DFT results

We ran TPSS on NiPtSi<sub>4</sub> in #166 and found that its V/N is 14.7 Å³/atom.